| Crystal | System | Theory | Remark | Result |
|---|---|---|---|---|
| W(CH$_{3}$NCH$_{2}$)(a) → W(a) + CH$_{3}$NCH$_{2}$(a) on the (112) face of tetragonal WSi$_{2}$ terminated by Si | - | RPBE//rev-vdW-DF2 | an earlier saddle may be higher | reaction barrier measured from the adsorbed reactant 1.65 eV |
| reaction cyclo[CH(CH(CH3)2)CH2CH2CH(CH3)CH2CH2]* → cyclo[C(CH(CH3)2)CH2CH2CH(CH3)CH2CH2]* + H* on Ru(0001) | - | rev-vdW-DF2 | this method missed its lab check | reaction barrier measured from the adsorbed reactant 0.96 eV; transition-state energy referenced to the vapour-phase reactant -0.14 eV |
| Ir(CH$_{2}$CCH$_{2}$)(CO)$_{3}$* → Ir(CO)$_{3}$* + CH$_{2}$CCH$_{2}$* on Ir(111) | - | RPBE//rev-vdW-DF2 | a lower path, on which other bonds change too, may exist | reaction barrier measured from the adsorbed reactant 0.80 eV |
| cyclo[CH$_{2}$CH$_{2}$CH$_{2}$CH$_{2}$CHCH]_ads → cyclo[CH$_{2}$CH$_{2}$CH$_{2}$CHCHCH]_ads + H_ads at the molybdenum (110) surface | - | rev-vdW-DF2 | this method missed its lab check | reaction barrier measured from the adsorbed reactant 0.21 eV; transition-state energy referenced to the vapour-phase reactant -1.53 eV |
| HI* dissociation to H* and I* on the N/Ti-terminated TiN(100) surface | - | rev-vdW-DF2 | this method missed its lab check; the saddle is mainly another motion than the bond's breaking | reaction barrier measured from the adsorbed reactant 0.03 eV; transition-state energy referenced to the vapour-phase reactant -0.34 eV |
| the reaction MoBr* → Mo* + Br* on Si-terminated Mo5Si3(110) | - | r2SCAN+rVV10//rev-vdW-DF2 | the same calculation in rev-vdW-DF2 missed its lab check; the barrier may be too low, as DFT didn't follow the whole path | reaction barrier measured from the adsorbed reactant 1.43 eV |
| fragmentation of adsorbed CH$_{3}$CH into CH$_{3}$ and CH adspecies on Al-terminated Al$_{3}$Ta(110) | - | rev-vdW-DF2 | this method missed its lab check | reaction barrier measured from the adsorbed reactant 1.43 eV |
| θ-CuAl$_{2}$(001), Al-terminated: cyclo[CH$_{2}$CH$_{2}$CH$_{2}$CH$_{2}$CH$_{2}$CH$_{2}$CH$_{2}$CH]* → cyclo[CH$_{2}$CH$_{2}$CH$_{2}$CH$_{2}$CH$_{2}$CH$_{2}$CHCH]* + H* | - | r2SCAN+rVV10//rev-vdW-DF2 | the same calculation in rev-vdW-DF2 missed its lab check | reaction barrier measured from the adsorbed reactant 1.12 eV |
| the reaction SiBrCl2* → SiCl2* + Br* on Si/Ti-terminated C54-TiSi2(131) (axes a < b < c) | - | RPBE//rev-vdW-DF2 | - | reaction barrier measured from the adsorbed reactant 0.04 eV |
| reaction Mo(cyclo[CCHCHCHCHCH])* → Mo* + cyclo[CCHCHCHCHCH]* on Si-terminated hexagonal MoSi2(10-11) | - | RPBE//rev-vdW-DF2 | the saddle has no imaginary mode on a rigid slab | reaction barrier measured from the adsorbed reactant 1.36 eV |
| SiCl$_{3}$F* dissociation to SiCl$_{3}$* + F* over the Ru/Si-terminated CsCl-type RuSi(110) slab | - | optB88-vdW//rev-vdW-DF2 | the same calculation in rev-vdW-DF2 missed its lab check; the path may rise further; only an estimate, as no saddle converged | reaction barrier measured from the adsorbed reactant 0.83 eV; transition-state energy referenced to the vapour-phase reactant 0.34 eV |
| the reaction Al(CH3CH(CH2)CH3)(CH3CH(CH3)O)* → Al(CH3CH(CH2)CH3)* + CH3CH(CH3)O* on Al-terminated Al3Ti(110) | - | optB88-vdW//rev-vdW-DF2 | the same calculation in rev-vdW-DF2 missed its lab check; the saddle has no imaginary mode on a rigid slab | reaction barrier measured from the adsorbed reactant 0.75 eV |
| reaction Ti(N(CH3)2)4* → Ti(N(CH3)2)3* + N(CH3)2* on Si-terminated TiSi(210) (axes b < c < a) | - | RPBE//rev-vdW-DF2 | the barrier may be too low, as DFT didn't follow the whole path; the reactant is unbound in this method, so this means little; the top lies below the separated reactants or products | reaction barrier measured from the adsorbed reactant -0.08 eV |
| the reaction MoO(NH2)Cl* → MoO(HCl)(NH)* on Mo/N-terminated β-Mo2N(001) | - | r2SCAN+rVV10//rev-vdW-DF2 | the same calculation in rev-vdW-DF2 missed its lab check | reaction barrier measured from the adsorbed reactant 3.23 eV |
| CH$_{3}$C* dissociation into CH$_{3}$* and C* on W(110) | - | optB88-vdW//rev-vdW-DF2 | the same calculation in rev-vdW-DF2 missed its lab check | reaction barrier measured from the adsorbed reactant 1.75 eV |
| the reaction SiCl* → Cl* + Si* on Si-terminated MnP-type RhSi(011) (axes b < a < c) | - | r2SCAN+rVV10//rev-vdW-DF2 | the same calculation in rev-vdW-DF2 missed its lab check | reaction barrier measured from the adsorbed reactant 0.46 eV |
| fragmentation of adsorbed SiCl$_{2}$N(CH$_{3}$)$_{2}$ into N(CH$_{3}$)$_{2}$ and SiCl$_{2}$ adspecies on Si-terminated TaSi$_{2}$(10$\bar{1}$2) | - | r2SCAN+rVV10//rev-vdW-DF2 | the same calculation in rev-vdW-DF2 missed its lab check; the barrier may be far too high, as the path may not begin at the reactant's lowest pose | reaction barrier measured from the adsorbed reactant 0.96 eV |
| surface reaction CH$_{2}$NH$_{2}$(a) → CH$_{2}$NH(a) + H(a) on the Si termination of HfSi(210) (unit cell axes b < c < a) | - | RPBE//rev-vdW-DF2 | - | reaction barrier measured from the adsorbed reactant 0.99 eV |
| CH$_{3}$F(ads) → CH$_{3}$(ads) + F(ads) on the Rh(111) surface | - | optB88-vdW//rev-vdW-DF2 | the same calculation in rev-vdW-DF2 missed its lab check; only an estimate, as no saddle converged | reaction barrier measured from the adsorbed reactant 1.04 eV; transition-state energy referenced to the vapour-phase reactant 0.74 eV |
| the reaction TiF2* → TiF* + F* on Al-terminated γ-TiAl(110) | - | rev-vdW-DF2 | this method missed its lab check | reaction barrier measured from the adsorbed reactant 1.14 eV |
| BC* → B* + C* on CoSi$_{2}$(111) (Si-terminated) | - | optB88-vdW//rev-vdW-DF2 | the same calculation in rev-vdW-DF2 missed its lab check | reaction barrier measured from the adsorbed reactant 1.65 eV |
| Al(CH$_{2}$CHCH$_{2}$)(C$_{2}$H$_{5}$)$_{2}$* dissociation into Al(CH$_{2}$CHCH$_{2}$)(C$_{2}$H$_{5}$)* and C$_{2}$H$_{5}$* on the Al/Ni-terminated NiAl(110) surface | - | optB88-vdW//rev-vdW-DF2 | the same calculation in rev-vdW-DF2 missed its lab check | reaction barrier measured from the adsorbed reactant 0.37 eV; transition-state energy referenced to the vapour-phase reactant -1.10 eV |
| Al(Me-amd)I* → AlI* + Me-amd* on the Al/Rh-terminated RhAl(110) surface | Me-amd: N,N'-dimethylacetamidinate | rev-vdW-DF2 | this method missed its lab check; a pose with a barely broken bond is lower; DFT didn't follow the whole path | reaction barrier measured from the adsorbed reactant 0.65 eV |
| reaction Ni(dmap)* → Ni(CH3N(CH3)CH2C(CH3)O)* + H* on Ni/Si-terminated NiSi(010) (axes b < a < c) | dmap: 1-dimethylamino-2-propoxide | RPBE//rev-vdW-DF2 | the barrier may be too low, as DFT didn't follow the whole path | reaction barrier measured from the adsorbed reactant 1.59 eV |
| dissociation of adsorbed Sc(C$_{2}$H$_{5}$)I$_{2}$ into adsorbed Sc(C$_{2}$H$_{4}$)I$_{2}$ and H on the Al/Sc-terminated Al$_{3}$Sc(111) surface | - | r2SCAN+rVV10//rev-vdW-DF2 | the same calculation in rev-vdW-DF2 missed its lab check; the barrier may be too low, as DFT didn't follow the whole path | reaction barrier measured from the adsorbed reactant 0.84 eV |
| breakdown of B2 already adsorbed on mixed aluminum/cobalt-terminated CoAl(110) into 2 adsorbed boron atoms | - | r2SCAN+rVV10//rev-vdW-DF2 | the same calculation in rev-vdW-DF2 missed its lab check; the surface itself rearranges; the saddle has no imaginary mode on a rigid slab; the energy of spin polarization is rev-vdW-DF2's; the slab's lower magnetic state isn't used | reaction barrier measured from the adsorbed reactant 0.09 eV |
| the reaction SiF3I* → SiF2I* + F* on Si-terminated Mo3Si(110) | - | RPBE//rev-vdW-DF2 | DFT didn't follow the whole path; the reactant is unbound in this method, so this means little | reaction barrier measured from the adsorbed reactant 0.96 eV |
| CHOH* → CH* + OH* on Si-terminated PtSi(011) (b < a < c) | - | RPBE//rev-vdW-DF2 | - | reaction barrier measured from the adsorbed reactant 0.88 eV |
| the reaction SiCl2* → SiCl* + Cl* on Co/Si-terminated CoSi(100) | - | RPBE//rev-vdW-DF2 | the saddle has no imaginary mode on a rigid slab | reaction barrier measured from the adsorbed reactant 0.19 eV; transition-state energy referenced to the vapour-phase reactant -1.36 eV |
| CH$_{3}$NCH_ad → CH$_{2}$NCH_ad + H_ad on IrSi (011) (Si-terminated, axes b < a < c) | - | RPBE//rev-vdW-DF2 | - | reaction barrier measured from the adsorbed reactant 1.55 eV |
| the reaction NbCl4* → NbCl3* + Cl* on Si-terminated NbSi2(10-12) | - | optB88-vdW//rev-vdW-DF2 | the same calculation in rev-vdW-DF2 missed its lab check; the saddle is mainly another motion than the bond's breaking | reaction barrier measured from the adsorbed reactant 0.09 eV |
| dissociation of adsorbed Al(CH$_{3}$)F into adsorbed Al(CH$_{3}$) and F on the Al/Ir-terminated IrAl(110) surface | - | RPBE//rev-vdW-DF2 | - | reaction barrier measured from the adsorbed reactant 0.81 eV |